First-principles data

TASK run on layered LiRhO2 (R-3m) finished: calculated energy difference ΔEg between the smallest direct and fundamental band gaps in TASK = 0.02 eV
TASK run on CaCuP (P63/mmc) finished: calculated energy difference ΔEg between the smallest direct and fundamental band gaps in TASK = 1.16 eV
TASK run on Ti6Sn7O26 (#15) finished: calculated energy difference ΔEg between the smallest direct and fundamental band gaps in TASK = 0.00 eV
TASK run on RbKPdP2 (#63) finished: calculated energy difference ΔEg between the smallest direct and fundamental band gaps in TASK = 0.07 eV
TASK run on germanium(IV) sulfide (GeS2) (#137) finished: calculated energy difference ΔEg between the smallest direct and fundamental band gaps in TASK = 0.23 eV
TASK run on beryllium phosphide (Be3P2) (#72) finished: calculated energy difference ΔEg between the smallest direct and fundamental band gaps in TASK = 0.04 eV
TASK run on Mg2ZnO3 (#71) finished: calculated energy difference ΔEg between the smallest direct and fundamental band gaps in TASK = 0.79 eV
TASK run on Ga2Al7As9 (#185) finished: calculated energy difference ΔEg between the smallest direct and fundamental band gaps in TASK = 0.00 eV
TASK run on GeSiAs2 (R3m) finished: calculated energy difference ΔEg between the smallest direct and fundamental band gaps in TASK = 1.07 eV
TASK run on Sn3W2O9 (#14) finished: calculated energy difference ΔEg between the smallest direct and fundamental band gaps in TASK = 0.02 eV
TASK run on InSiPS (#186) finished: calculated energy difference ΔEg between the smallest direct and fundamental band gaps in TASK = 0.95 eV
TASK run on ZnSn2TeO8 (#12) finished: calculated energy difference ΔEg between the smallest direct and fundamental band gaps in TASK = 0.00 eV
TASK run on PdSnS4 (R-3m) finished: calculated energy difference ΔEg between the smallest direct and fundamental band gaps in TASK = 0.20 eV
TASK run on MgO2 (P-6m2) finished: calculated energy difference ΔEg between the smallest direct and fundamental band gaps in TASK = 1.05 eV
TASK run on YSb3Se6 (#6) finished: calculated energy difference ΔEg between the smallest direct and fundamental band gaps in TASK = 0.14 eV
TASK run on InAsSe3 (#160) finished: calculated energy difference ΔEg between the smallest direct and fundamental band gaps in TASK = 0.23 eV
TASK run on AgInGeSe4 (#82) finished: calculated energy difference ΔEg between the smallest direct and fundamental band gaps in TASK = 0.00 eV
TASK run on GaS (Pnnm) finished: calculated energy difference ΔEg between the smallest direct and fundamental band gaps in TASK = 0.24 eV
TASK run on In4Se3S (P63mc) finished: calculated energy difference ΔEg between the smallest direct and fundamental band gaps in TASK = 0.00 eV
TASK run on Y2Si3O3N4 (P-421m) finished: calculated energy difference ΔEg between the smallest direct and fundamental band gaps in TASK = 0.63 eV
TASK run on anatase-type stannic oxide finished: calculated energy difference ΔEg between the smallest direct and fundamental band gaps in TASK = 0.43 eV
TASK run on aluminium arsenate (AlAsO4) (#82) finished: calculated energy difference ΔEg between the smallest direct and fundamental band gaps in TASK = 0.00 eV
TASK run on 4H-GaP (P63mc) finished: calculated energy difference ΔEg between the smallest direct and fundamental band gaps in TASK = 0.10 eV
TASK run on Be2GeSiN4 (#82) finished: calculated energy difference ΔEg between the smallest direct and fundamental band gaps in TASK = 0.13 eV
TASK run on ZrNH (#62) finished: calculated energy difference ΔEg between the smallest direct and fundamental band gaps in TASK = 0.00 eV
TASK run on Rb2Ge2O3 (#199) finished: calculated energy difference ΔEg between the smallest direct and fundamental band gaps in TASK = 0.02 eV
TASK run on KAgTa2O6 (#155) finished: calculated energy difference ΔEg between the smallest direct and fundamental band gaps in TASK = 0.02 eV
TASK run on ordered Mg0.5Cd0.5S (#115) finished: calculated energy difference ΔEg between the smallest direct and fundamental band gaps in TASK = 0.00 eV
TASK run on Zn3MoO6 (#146) finished: calculated energy difference ΔEg between the smallest direct and fundamental band gaps in TASK = 0.01 eV
TASK run on CaGeAs2 (I-42d) finished: calculated energy difference ΔEg between the smallest direct and fundamental band gaps in TASK = 0.88 eV
TASK run on Ti2SnO6 (#162) finished: calculated energy difference ΔEg between the smallest direct and fundamental band gaps in TASK = 0.44 eV
TASK run on delafossite copper scandium oxide (#166) finished: calculated energy difference ΔEg between the smallest direct and fundamental band gaps in TASK = 0.00 eV